Computed values

Crystal	Space group	Method	Result
FeNi	No. 59	DFT (r2SCAN)	average Bader charge of Fe 0.24 e; average Bader charge of Ni -0.24 e
LiPbP3O9	No. 2	hybrid DFT (HSE06)	calculated energy band gap 6.11 eV